DFT results

| Crystal | Symmetry | System | Theory | Remark | Result |
|---|---|---|---|---|---|
| rhombohedral CaCN2(01-12) with a tetragonal ZrSiS(001) overlayer | - | - | r2SCAN+rVV10 with HSE06 band edges | this method failed a lab check: a barrier's change between two metals on one substrate | E_c − E_F at the interface 3.08 eV; E_F − E_v at the interface 1.77 eV |
| P63/mmc CrSb(10-10) on Fm-3m PbS(100) | - | - | r2SCAN+rVV10 | - | shortest film–substrate distance 2.54 angstrom; interface dipole 1.03 eV |
| Pm-3m TiIr3(111) on R-3m PtCoO2(0001) | - | - | r2SCAN+rVV10 | - | work of separation 6.39 J m⁻²; shortest film–substrate distance 2.71 angstrom; contact potential difference (CPD) -0.320 eV |
| Ga4Bi3As | P-43m, cubic | (331) surface plane | r2SCAN+rVV10 | - | E_surf 0.64 J m⁻² |
| orthorhombic ZrSi(010)/rhombohedral CuAlO2(01-12) junction | - | - | r2SCAN+rVV10 | - | shortest film–substrate distance 1.78 angstrom; interface dipole 0.187 eV |
| cubic ZrW2(110)/trigonal Si3N4(10-10) junction | - | - | r2SCAN+rVV10 | this method failed a lab check: work of separation | work of separation 4.18 J m⁻² |
| cubic LuIr2(111)/cubic ScRh3(111) junction | - | - | r2SCAN+rVV10 | - | work of separation 4.60 J m⁻²; shortest film–substrate distance 2.62 angstrom; contact potential difference (CPD) 1.18 eV |
| cubic VFeSb(110) on a hexagonal PbI2(0001) [4H polytype] substrate | - | - | r2SCAN+rVV10 with HSE06 band edges | - | E_v(VFeSb) - E_v(PbI2) 1.46 eV; E_c(VFeSb) - E_c(PbI2) 0.706 eV |
| cubic NbFeSb(100) with a tetragonal TaMoN(001) overlayer | - | - | r2SCAN+rVV10 with HSE06 band edges | this method failed a lab check: a barrier's change between two metals on one substrate | E_c − E_F at the interface 0.537 eV; E_F − E_v at the interface 0.719 eV |
| HfN(100)/single-layer PdSe2 contact | - | - | r2SCAN+rVV10 with HSE06 band edges | the sheet didn't stay whole; this method failed a lab check: a barrier's change between two contacts, against spectra | E_c − E_F at the interface 1.11 eV; E_F − E_v at the interface 1.14 eV |
| tetragonal Ba2ZrS4(110) on a tetragonal CuInS2(101) substrate | - | - | r2SCAN+rVV10 with HSE06 band edges | - | E_v(Ba2ZrS4) - E_v(CuInS2) -0.630 eV; E_c(Ba2ZrS4) - E_c(CuInS2) -0.457 eV |
| orthorhombic KNbO3(100) with a cubic Al(100) overlayer, lattice match 2 | - | - | r2SCAN+rVV10 with HSE06 band edges | this method failed a lab check: a barrier's change between two metals on one substrate | E_c − E_F at the interface -0.0425 eV; E_F − E_v at the interface 3.33 eV |